compound	space group	system	functional	remark	result
Sc3BiS6	P21/m	-	DFT-LDA	-	theoretical band gap 1.37 eV
CaZn11	I41/amd	neutral Zn vacancy (site 1 of 3), 24-atom cell, Ca-rich	AM05	doubtful: it includes the strain energy of another functional's geometry	formation energy 0.69 eV
tetragonal Al₄NiIr₂Ru	P4mm	(110) surface, 8.4 Å thick	r2SCAN meta-GGA	-	mean distance to the nearest neighbour 2.501 Å; distance between the film's outermost nuclei 6.527 Å; shortest distance between two atoms 2.380 Å
4H(a)-TaSe₂	-	-	HISS	-	density of states within about 0.4 eV of the Fermi level 0.536 states/eV per atom
monoclinic Sc₄GeAsTe₂	P2/m	neutral antisite germanium on the scandium sublattice (Ge_Sc) (next to 1 As, 2 Ge and 3 Te), 32 atoms per supercell	SOGGA11	-	density of states within about 0.4 eV of the Fermi level 0.302 states/eV per atom
monoclinic TiHfS₄	P2₁	(001) surface, 12.2 Å thick	r2SCAN meta-GGA	-	surface energy 1.02 J/m²
rhombohedral BiSc₂S	R3̄m	-	HSE06 hybrid DFT	-	density of states within about 0.2 eV of the Fermi level 0.409 states/eV per atom; mean Fermi velocity 5.465 10⁵ m/s
tetragonal LaMg₄Ca₃	P4/mmm	neutral antisite lanthanum on the calcium sublattice (La_Ca) (site 1 of 2), vs. pure elements, 32 atoms/cell	SCAN	doubtful: it includes the strain energy of another functional's geometry	formation energy -0.16 eV